Calculated properties

CdZnSe2 (R3m) by PBEsol+D3 → shear modulus (Hill average) 16.61 GPa, Young's modulus (Hill average) 45.83 GPa, elastic constant C11 89.06 GPa, elastic constant C12 49.87 GPa, elastic constant C13 47.61 GPa
AgAl (Cmmm), at p = 2.5 GPa by DFT-PBEsol → density of states within about 0.2 eV of the Fermi level 0.265 states/eV per atom, mean Fermi velocity 10.46 10⁵ m/s
Hf4CoCu (C2/m), +0.75% strain applied along the [010] axis by MACE-MPA-0 (machine-learned potential) → energy relative to the unstrained cell 0.481 meV/atom, uniaxial stress, positive in tension 1.123 GPa
Ir2Cu (I4/mcm) by MACE-MPA-0 (machine-learned potential) → bulk modulus 284 GPa